First-principles data

MnCoNi2B2 [Fmm2] | rVV10 | magnetic moment: 0.45 Bohr magnetons per atom
Sn3Ge3N8 [C2] | PET-MAD-S 1.6 (machine-learned potential) | volume per atom: 13.1 Å³/atom
ordered Ge0.3Si0.7 [Cm], -2.4% strain applied along the [010] axis | GGA-PBE | elastic strain energy: 5.822 meV atom⁻¹ | uniaxial tensile stress (negative in compression): -3.684 GPa
herzenbergite (SnS) | r²SCAN+rVV10 | Voigt–Reuss–Hill shear modulus: 21.32 GPa | VRH Young's modulus: 52.29 GPa | Poisson's ratio (Hill): 0.226 [expt.: shear modulus 14.5 GPa (ultrasonic pulse echo), Young's modulus 39.6 GPa (ultrasonic pulse echo), Poisson's ratio 0.37 (ultrasonic pulse echo)]